Calculated properties

ωB97M-V/SMD//B3LYP-D4 predicts that the aqueous cleavage of the Sb-O bond of Sb(OH)2-OSb(OH)2 (a cluster model of the native oxide of a III-V compound of Sb) by HCl (3 further explicit waters, etchant at 1 mol/L, its parts already together, associative path) (remark: this method missed its lab check) has an Eel(reactant complex) − Eel(separated reactants) of -67.0 kJ/mol, an electronic energy of the first transition structure (Sb–Cl formation accompanied by H transfer) measured from the reactants at infinite separation of -45.3 kJ/mol, an Eel(INT1, adduct) − Eel(separated reactants) of -54.7 kJ/mol, a relative electronic energy of TS2 (H transfer, separated reactants as zero) of -43.1 kJ/mol, an electronic energy of the addition intermediate Int2 relative to the separated-reactant asymptote of -69.8 kJ/mol and a relative electronic energy of the product complex (separated reactants set to zero) of -65.3 kJ/mol.

r2SCAN on HSE06 geometries predicts that interstitial carbon (C_i) in α-Al2O3 (charge +1, spin 1/2, about C1 symmetry, nucleus: O with 4 Al at 1.86 to 1.91 Å, 2.36 Å from the atom with the most spin) (remark: this charge is never the stable one; the sign means little, as η is near 1) has a nuclear quadrupole coupling constant of ¹⁷O of 2.89 MHz.

ωB97M-V/SMD//B3LYP-D4 gives the first intermediate in the aqueous cleavage of the Zr-O bond of Zr(OH)3-OZr(OH)3 (a cluster model of ZrO2) by H2O2 (keeping its O-O bond) (3 further explicit waters, etchant at 1 mol/L, a path on which the metal first binds the new group; at this point: with the bond whole and a new group other than water on the metal) a Wiberg bond index of the Zr–O bond to the leaving group of 1.05, an IAO charge on the central Zr atom of 1.77 e and an IAO atomic charge on the departing O atom of -0.83 e.

DFT (r2SCAN) predicts that interstitial N paired with Ti substituting for Ir in Ir (Fm-3m) (108-site cell, d_pair = 3.22 Å, 2 host neighbors in common, CN(N–Ir) = 4) (remark: not checked against measurements) has a binding energy of the complex (positive if association is favoured) of -0.016 eV.

hybrid DFT (HSE06) predicts that an O vacancy with added F near the interface of orthorhombic Hf0.5Zr0.5O2(100) on amorphous SiO2 (within orthorhombic-phase Hf0.5Zr0.5O2 at a distance of 0.7 Å from interface 1) (remark: one site in one model; not checked against measurements) has a F binding energy at fixed charge state q = +1 (free-atom reference, positive = bound) of 6.82 eV, a F binding energy at fixed charge state q = 0 (free-atom reference, positive = bound) of 6.33 eV, a binding energy (positive if bound) relative to a free F atom (Fermi level at the VBM of orthorhombic Hf0.5Zr0.5O2) of 2.39 eV, a binding energy (positive if bound) relative to a free F atom (Fermi level at mid-gap of orthorhombic Hf0.5Zr0.5O2) of 5.17 eV and a binding energy (positive if bound) relative to a free F atom (Fermi level at the CBM of orthorhombic Hf0.5Zr0.5O2) of 6.37 eV.

LAK on r2SCAN geometries predicts that an O atom (bonded to 1 In and 3 Zn; 3.45 Å from the defect) at an O vacancy holding two H (charge +2; as one H on metal and a hydroxyl; the missing O was bonded to 3 In and 1 Zn; nearest metals In at 2.0 Å, In at 2.5 Å, In at 2.6 Å, Zn at 2.6 Å and In at 3.6 Å) in amorphous indium gallium zinc oxide with an atomic ratio of In:Ga:Zn = 5:1:3 (remark: such values missed their lab check; a learned potential made the glass) has an electric quadrupole coupling constant C_Q of the O-17 nucleus of 2.97 MHz.

RPBE//rev-vdW-DF2 gives the reaction Mo((CH3)3CN)2(N(CH3)2)2* → Mo((CH3)3CN)2(CH3NCH2)(N(CH3)2)* + H* on Mo(110) precovered with 24.0 B per nm² (1.75 nm² cell) (remark: this method puts whole depositions too far uphill; the search may have missed a lower arrangement of the layer) a ΔEr (each adsorbed species calculated separately) of 0.68 eV.

r2SCAN+rVV10 predicts that NbCl5 adsorbed on the bare (111) facet of Rh (molecular adsorbate, areal density 1.01 nm⁻²) (remark: at best metastable, as a reacted form is lower in r2SCAN+rVV10) has a minimum Nb-Rh distance between adsorbate Nb and surface Rh of 2.42 Å, a minimum Cl-Rh distance between adsorbate Cl and surface Rh of 2.38 Å and a largest Nb-Cl bond length change upon adsorption of 0.370 Å.